{"compound": "In2GeS", "space_group": "I-42d", "method": "r²SCAN+SOC", "atomic volume [Å^3/atom]": 28}
{"compound": "BiCdNa", "space_group": "F-43m", "method": "MACE-MPA-0 (machine-learned potential)", "atomic volume [Å^3/atom]": 31}
{"compound": "ordered In0.5Al0.5Ag3", "space_group": "P-6m2", "method": "r2SCAN", "atomic volume [Å^3/atom]": 18}
{"compound": "Pt3GeSi2", "space_group": "C222", "method": "HSE12s", "remark": "doubtful", "atomic volume [Å^3/atom]": 16}
{"compound": "InCa3O", "space_group": "Pm-3m", "method": "LDA+U", "atomic volume [Å^3/atom]": 21}
{"compound": "CdAlGaSe3Te", "space_group": "P1", "method": "PET-MAD-S 1.6+D3(BJ) (machine-learned potential)", "atomic volume [Å^3/atom]": 27}
{"compound": "ZrTa5CN2", "space_group": "P3m1", "method": "PBEsol", "atomic volume [Å^3/atom]": 14}
{"compound": "wurtzite BeS", "space_group": "P63mc", "system": "under biaxial strain of -0.75% in the (11-20) plane", "method": "PBEsol", "atomic volume [Å^3/atom]": 14}
{"compound": "AuFeF6", "space_group": "R-3", "system": "under biaxial strain of -0.8% in the (10-10) plane", "method": "MACE-MPA-0 (machine-learned potential)", "atomic volume [Å^3/atom]": 16}
{"compound": "BiCuSrS3", "space_group": "Cmcm", "method": "PBEsol", "atomic volume [Å^3/atom]": 22}
{"compound": "ScTiIn", "space_group": "Cmcm", "method": "PBEsol", "atomic volume [Å^3/atom]": 20}
{"compound": "ScYCa4Se6", "space_group": "C2/m", "method": "r2SCAN", "atomic volume [Å^3/atom]": 24}